According to vdW-DF3-opt2, YSc4GaN6 (Pmmm) has a ΔHf of -1.74 eV atom⁻¹. According to PBE0+SOC, Cd3ZnTe4 (R3m) has a calculated direct gap Eg,dir of 1.843 eV. According to SevenNet-l3i5 (machine-learned potential), BiAlO2S (P4mm) has a Hill-averaged shear modulus GH of 43.75 GPa, a VRH-averaged elastic modulus E of 114.6 GPa, a second-order elastic constant C11 of 177.9 GPa, a second-order elastic constant C12 of 115.1 GPa, a second-order elastic constant C13 of 62.15 GPa and a second-order elastic constant C33 of 117.0 GPa. According to DFT (PBEsol), Ga5N2As3 (R3m) (at 9 GPa) has an atomic volume of 16.4 Å^3/atom.